Crystal & Symmetry & Case & Functional & Remark & Theoretical E_g [eV] \\
\hline
rhombohedral Sc3GaSe3S3 & R3 & same cell size and shape as Sc3InSe3S3 & PBE0 & - & 2.34 \\
monoclinic AuCuO & P21/m & under biaxial strain of -1% in the (100) plane & HSE & - & 1.47 \\
rhombohedral Ga7As6Sb & R3m & - & HSE & - & 0.44 \\
hexagonal Ge3SiC4 & P-6m2 & [11-20] axis strained uniaxially by +1% & HSE & - & 2.25 \\
cubic Zn2SiSe4 & Fd-3m & same cell size and shape as Ni2SiSe4 & HSE & - & 0.84 \\
Sn2BiNbO6 & R3 & - & mBJ & - & 2.22 \\
monoclinic CaGa4O7 & C2/c & [010] axis strained uniaxially by +0.5% & HSE & - & 4.42 \\
cubic Cs2InBiI6 & Fm-3m & - & HSE & - & 0.93 \\
triclinic C5H4P2O3Se2 & P-1 & - & HSE06+D3 & - & 2.63 \\
NbAu2 & P6/mmm & +2% biaxial strain in the (0001) plane & PBEsol+DMFT & - & 0.00 \\
tetragonal YInOSe2 & P4/nmm & - & GGA-PBEsol & - & 0.72 \\
Y2HfZrZn12 & P-6m2 & - & rSCAN & - & 0.00 \\
triclinic Cs2SnPbSe6 & P1 & - & HSE & doubtful: it relaxed to a cell whose proportions differ from the given one's by over 8% & 1.43 \\
rhombohedral Ti5Si & R32 & under 5 GPa pressure & AM05 & - & 0.00 \\
dry ice (CO2) & - & under 1.5 GPa pressure & r2SCAN+D3(BJ) & - & 7.61 \\
monoclinic Cr5NiSe8 & P2/m & same cell size and shape as Cr5NiS8 & GGA-PBEsol & - & 0.00 \\